According to DFT (r2SCAN), tetragonal Hf4ScN4 (No. 87) has a DOS within ~0.4 eV of E_F of 0.331 states/eV per atom.

At the DFT-PBEsol level, tetragonal Ga4InIrY (No. 123) shows a DOS within ~0.4 eV of E_F of 0.302 states/eV per atom.

At the DFT (r2SCAN) level, tetragonal Ga8PdMg2 (No. 123) shows a DOS within ~0.4 eV of E_F of 0.333 states/eV per atom.

According to vdW-DF-C09, Ti substituting for Nb (site 2 of 2) in NbSe2 (P63/mmc) (25% Ti) has a DOS within ~0.4 eV of E_F of 0.594 states/eV per atom.

At the DFT (r2SCAN) level, Hf substituting for Ti in TiNi2ZnAl4 (C2/m) (1 in 4) shows a DOS within ~0.4 eV of E_F of 0.396 states/eV per atom.

According to HISS, a neutral W vacancy in Ti2WSi2 (P4/mbm) (30-atom cell) has a DOS within ~0.4 eV of E_F of 0.329 states/eV per atom.

According to DFT-PBEsol, Ca2Rh2As (P-1) has a DOS within ~0.4 eV of E_F of 0.372 states/eV per atom.

At the r2SCAN+D3(BJ)-ATM level, the neutral Ca vacancy (next to 10 Al and 3 Pd) in orthorhombic Al4CuPdCa2 (No. 38) (supercell of 32 atoms) shows a DOS within ~0.4 eV of E_F of 0.377 states/eV per atom.